DFT results

With DD-PBE0 + transition-state theory with r2SCAN prefactors, we obtain for an O vacancy in amorphous InGaZnO4 of low density (5.53 g/cm³) (168-atom sample no. 3) (remark: a learned potential made the glass; not checked against measurements; corrected for the glass's own relaxation) a log₁₀ D$_{q}$ (cm² s⁻¹), q = +2, at 100 °C of -18.2, a log₁₀ D$_{q}$ (cm² s⁻¹), q = +2, at 200 °C of -14.6, a log₁₀ D$_{q}$ (cm² s⁻¹), q = +2, at 300 °C of -12.4 and a log₁₀ D$_{q}$ (cm² s⁻¹), q = +2, at 400 °C of -10.8. With DD-PBE0 + transition-state theory with r2SCAN prefactors, we obtain for interstitial H in non-crystalline Ga-Zn oxide of metal ratio Ga:Zn = 1:2 (sample average) (remark: a learned potential made the glass; the activation energy is too high, to judge by measurements) a log₁₀ D$_{q}$ (cm² s⁻¹), q = +1, at 100 °C of -19.1, a log₁₀ D$_{q}$ (cm² s⁻¹), q = +1, at 200 °C of -15.4 and a log₁₀ D$_{q}$ (cm² s⁻¹), q = +1, at 300 °C of -13.0. With HSE06 (relaxed in HSE06) + transition-state theory with r2SCAN prefactors, we obtain for interstitial hydrogen in amorphous indium gallium magnesium oxide (In:Ga:Mg = 1:1:1) (S5 (154-atom structural model)) (remark: a learned potential made the glass; the activation energy is too high, to judge by measurements on In-Ga-Zn oxides) a log10 D (cm²/s) at 100 °C, E$_{F}$ at the CBM, with trapping in charge state -1 of -26.2, a log10 D (cm²/s) at 200 °C, E$_{F}$ at the CBM, with trapping in charge state -1 of -20.6, a log10 D (cm²/s) at 300 °C, E$_{F}$ at the CBM, with trapping in charge state -1 of -16.9 and a log10 D (cm²/s) at 400 °C, E$_{F}$ at the CBM, with trapping in charge state -1 of -14.4. Calculations on interstitial hydrogen in amorphous indium tin zinc oxide (In:Sn:Zn = 4:1:1) (sample average) with HISS + transition-state theory with r2SCAN prefactors (remark: a learned potential made the glass; the activation energy is too high, to judge by measurements on In-Ga-Zn oxides) yield a log₁₀ D$_{q}$ (cm² s⁻¹), q = +1, at 100 °C of -19.3, a log₁₀ D$_{q}$ (cm² s⁻¹), q = +1, at 200 °C of -15.4, a log₁₀ D$_{q}$ (cm² s⁻¹), q = +1, at 300 °C of -12.9 and a log₁₀ D$_{q}$ (cm² s⁻¹), q = +1, at 400 °C of -11.1. With HISS + transition-state theory with r2SCAN prefactors, we obtain for interstitial H in non-crystalline In-Zn oxide of metal ratio In:Zn = 1:5 (S6 (150-atom structural model)) (remark: a learned potential made the glass; the activation energy is too high, to judge by measurements) a log₁₀ D$_{q}$ (cm² s⁻¹), q = +1, at 100 °C of -13.9, a log₁₀ D$_{q}$ (cm² s⁻¹), q = +1, at 200 °C of -11.4, a log₁₀ D$_{q}$ (cm² s⁻¹), q = +1, at 300 °C of -9.8 and a log₁₀ D$_{q}$ (cm² s⁻¹), q = +1, at 400 °C of -8.7. With HSE06 (relaxed in HSE06) + transition-state theory with r2SCAN prefactors, we obtain for interstitial hydrogen in amorphous indium gallium zinc oxide (In:Ga:Zn = 3:1:2) (S2 (168-atom structural model)) (remark: a learned potential made the glass; the activation energy is too high, to judge by measurements) a log₁₀ D$_{q}$ (cm² s⁻¹), q = +1, at 100 °C of -20.3, a log₁₀ D$_{q}$ (cm² s⁻¹), q = +1, at 200 °C of -16.4, a log₁₀ D$_{q}$ (cm² s⁻¹), q = +1, at 300 °C of -13.8 and a log₁₀ D$_{q}$ (cm² s⁻¹), q = +1, at 400 °C of -11.9. With HISS + transition-state theory with r2SCAN prefactors, we obtain for interstitial hydrogen in amorphous indium gallium zinc oxide (In:Ga:Zn = 1:2:1) (sample average) (remark: a learned potential made the glass; the activation energy is too high, to judge by measurements) a log₁₀ D$_{q}$ (cm² s⁻¹), q = +1, at 100 °C of -18.3, a log₁₀ D$_{q}$ (cm² s⁻¹), q = +1, at 200 °C of -14.8, a log₁₀ D$_{q}$ (cm² s⁻¹), q = +1, at 300 °C of -12.5 and a log₁₀ D$_{q}$ (cm² s⁻¹), q = +1, at 400 °C of -10.9. With HISS + transition-state theory with r2SCAN prefactors, we obtain for interstitial H in amorphous In-Ga oxide (In:Ga = 1:1) (180-atom sample no. 4) (remark: a learned potential made the glass; the activation energy is too high, to judge by measurements) a log₁₀ D$_{q}$ (cm² s⁻¹), q = +1, at 100 °C of -19.5, a log₁₀ D$_{q}$ (cm² s⁻¹), q = +1, at 200 °C of -15.6, a log₁₀ D$_{q}$ (cm² s⁻¹), q = +1, at 300 °C of -13.1 and a log₁₀ D$_{q}$ (cm² s⁻¹), q = +1, at 400 °C of -11.4.